{"formula": "Ir(111) with 25% of its top-layer atoms replaced by Mo", "xc": "RPBE", "remark": "the added element's arrangement is assumed", "work function [eV]": 5.20}
{"formula": "Cu(100) with 25% of its top-layer atoms replaced by W", "xc": "RPBE", "remark": "the added element's arrangement is assumed", "work function [eV]": 4.44}
{"formula": "Ru", "sg": "P63/mmc", "case": "(2-1-10) surface, unreconstructed, terrace ending in a close pair of planes, vicinal to (10-10), lowest-energy edge termination in PBEsol, whose least coordinated atom is Ru with 7 neighbours", "xc": "r²SCAN+rVV10 on rescaled PBEsol geometries", "remark": "not checked against measurements; run without spin, though a magnetic state lies lower", "work function [eV]": 4.48, "expt.": "Ru (hcp, P63/mmc): work function 4.71 eV (298 K)"}